formula, space group, case, method, remark, result
cubic W, No. 229, "[1-11]-oriented step edge on the (110) face, unreconstructed, monatomic step, from vicinal (6 5 -1), terrace width 14.2 Å", RPBE on rescaled PBEsol geometries, such dipoles came out smaller than the few measured ones, step dipole moment per period (positive if it lowers the work function) 0.152 D
RuAl(110) (clean surface), -, "Ga atom (bonded to 3 C, and to 2 Ru and Al of the surface) of intact adsorbed GaMe3, adsorption density 1.00 nm⁻²", PBEsol ΔSCF on r2SCAN+rVV10 geometries, "its lab check passed, but had no case like this; its calibration, in a metal, may not carry over; at best metastable, as a reacted form is lower", "core-level Ga 2p3/2 binding energy (from the Fermi level, calibrated to one measured line) 1116.14 eV"